Q: What does r²SCAN+rVV10 give for Au<sub>4</sub>Cs<sub>8</sub>Br<sub>3</sub>Cl (space group R-3m)?
A: The nearest neighbours (Cs–Cl) is 3.51 Å, the nearest neighbours (Cs–Au) is 3.57 Å and the nearest neighbours (Cs–Br) is 3.58 Å.

Q: What does r2SCAN give for Hf5O2N5 (space group C2/m)?
A: The nearest neighbours (Hf–O) is 2.11 Å and the nearest neighbours (Hf–N) is 2.15 Å.

Q: What does r2SCAN give for ordered Hf<sub>0.5</sub>Ti<sub>0.5</sub>Si (space group Pmc2<sub>1</sub>)?
A: The nearest neighbours (Si–Si) is 2.42 Å, the nearest neighbours (Hf–Si) is 2.62 Å and the nearest neighbours (Ti–Si) is 2.64 Å.

Q: What does r²SCAN+U give for lutetium copper oxide (Lu<sub>2</sub>CuO<sub>4</sub>) (space group I4/mmm)?
A: The nearest neighbours (Cu–O) is 1.90 Å and the nearest neighbours (Lu–O) is 2.20 Å.

Q: What does r2SCAN give for Y<sub>2</sub>NiRh intermetallic (space group Amm2)?
A: The nearest neighbours (Ni–Rh) is 2.58 Å, the nearest neighbours (Y–Ni) is 2.88 Å and the nearest neighbours (Y–Rh) is 2.88 Å.

Task: estimate the r²SCAN+rVV10 result for C<sub>18</sub>H<sub>10</sub>Cl<sub>2</sub>N<sub>2</sub>O<sub>2</sub> (space group P-1).
Answer: nearest neighbours (H–N) 1.03 Å, nearest neighbours (C–H) 1.08 Å, nearest neighbours (C–O) 1.24 Å, nearest neighbours (C–C) 1.38 Å, nearest neighbours (C–N) 1.38 Å and nearest neighbours (C–Cl) 1.74 Å

Q: What does r2SCAN give for HfTi<sub>4</sub>Zn intermetallic (space group P4/mmm)?
A: The nearest neighbours (Ti–Zn) is 2.75 Å, the nearest neighbours (Ti–Ti) is 2.85 Å and the nearest neighbours (Hf–Hf) is 3.00 Å.

Task: estimate the r2SCAN result for NbMnRuRh intermetallic (space group F-43m).
Answer: nearest neighbours (Mn–Ru) 2.69 Å, nearest neighbours (Nb–Rh) 2.69 Å and nearest neighbours (Nb–Ru) 2.69 Å

Q: What does r2SCAN give for copper zinc fluoride (CuZnF<sub>6</sub>) (space group P-31c)?
A: The nearest neighbours (Cu–F) is 1.84 Å and the nearest neighbours (Zn–F) is 1.96 Å.

Task: estimate the r²SCAN+rVV10 result for C<sub>12</sub>H<sub>22</sub>Se<sub>2</sub>Si<sub>2</sub> (space group P-1).
Answer: nearest neighbours (C–H) 1.08 Å, nearest neighbours (C–C) 1.39 Å, nearest neighbours (Si–C) 1.86 Å and nearest neighbours (C–Se) 1.93 Å

Task: estimate the r2SCAN result for Sc2Pd2Ag (space group C2/c).
Answer: nearest neighbours (Pd–Pd) 2.64 Å, nearest neighbours (Pd–Ag) 2.77 Å and nearest neighbours (Sc–Pd) 2.78 Å

Q: What does r²SCAN+rVV10 give for Rb2HgSeBr6 (space group I4/mmm)?
A: The nearest neighbours (Hg–Br) is 2.50 Å, the nearest neighbours (Se–Br) is 2.58 Å and the nearest neighbours (Rb–Br) is 3.94 Å.

Task: estimate the r²SCAN+U+rVV10 result for RbCo2PdBr8 (space group P-1).
Answer: nearest neighbours (Co–Br) 2.35 Å, nearest neighbours (Pd–Br) 2.50 Å and nearest neighbours (Rb–Br) 3.66 Å

Q: What does r2SCAN give for thallium bismuth uranium oxide (Tl<sub>2</sub>BiU<sub>3</sub>O<sub>12</sub>) (space group R-3m)?
A: The nearest neighbours (U–O) is 2.00 Å, the nearest neighbours (Bi–O) is 2.23 Å and the nearest neighbours (Tl–O) is 2.98 Å.

Task: estimate the r2SCAN result for YRhGaAl4 (space group P4/mmm).
Answer: nearest neighbours (Rh–Al) 2.51 Å, nearest neighbours (Ga–Al) 3.00 Å and nearest neighbours (Y–Al) 3.00 Å

Task: estimate the r²SCAN+rVV10 result for cesium lithium ruthenium chloride (CsLiRuCl<sub>6</sub>) (space group P312).
Answer: nearest neighbours (Ru–Cl) 2.34 Å, nearest neighbours (Li–Cl) 2.50 Å and nearest neighbours (Cs–Cl) 3.41 Å